compound; case; method; remark; harmonic free energy of adsorption at 10 Pa (200 °C) [eV]; harmonic free energy of adsorption at 10 Pa (300 °C) [eV]; harmonic free energy of adsorption at 10 Pa (400 °C) [eV]
Al(Me-amd)I2 adsorbed on Al/Cu-terminated η2-CuAl(001) (axes b < c < a); Me-amd: N,N'-dimethylacetamidinate; rev-vdW-DF2; this method missed its lab check on binding energies; -1.00; -0.64; -0.28
Al(CH3)ClI adsorbed on Al-terminated D023-ZrAl3(110); -; r2SCAN+rVV10//rev-vdW-DF2; "the same calculation in rev-vdW-DF2 missed its lab check on binding energies; some starts fell apart, so it may be short-lived"; -0.76; -0.49; -0.22
Ni(iPr-dad)2 adsorbed on Ni(111); iPr-dad: 1,4-diisopropyl-1,4-diazabutadiene; rev-vdW-DF2; this method missed its lab check on binding energies; -1.27; -0.90; -0.54
HI surface species on a Ni2Al3(10-11) slab with aluminum termination; -; rev-vdW-DF2; "this method missed its lab check on binding energies; some starts fell apart, so it may be short-lived"; 0.60; 0.81; 1.02